Formula & Space group & System & Method & E$_{vac}$ − E$_{VBM}$ [eV] \\
\hline
Ca$_{2}$NbN$_{3}$(001) slab & C2/c & 7.9 Å slab & DFT-PBEsol & 3.6 \\